{"formula": "hydroxyl-terminated monoclinic-phase HfO₂(001) carrying 7.6 bridging OH groups per nm², after 3.8 OH groups per nm² were each replaced by one F", "case": "simulation cell with a 1.05 nm² cross-section parallel to the surface", "xc": "r2SCAN+rVV10", "highest occupied level of the slab (relative to vacuum) [eV]": -7.87, "lowest unoccupied level of the slab (relative to vacuum) [eV]": -3.04}